First-principles data

MACE-MPA-0 (machine-learned potential) predicts that KLaMoO4 (P4/nmm, No. 129) has an incompressibility of 78 GPa.

PET-OMat-S (machine-learned potential) gives Cu2SbBr (P3m1, No. 156) an incompressibility of 46 GPa.